Computed values

compound; space group; theory; volume per atom [Å^3/atom]
ordered Ga0.8Al0.2Sb; Imm2; PET-OMAD-S (machine-learned potential); 28.6